Computed values

interstitial H near the interface of amorphous Al2O3 on ZnO(11-20), 2.7 Å into the amorphous Al2O3 from interface 1, bonded to 1 O at charge +1, bonded to 2 Al at charge -1 by r2SCAN (remark: one site in one model; a metastable level in HSE06; not converged with the cell's size; the same calculation in HSE06 missed its lab check) => transition level above valence band of ZnO (0/-1) 0.40 eV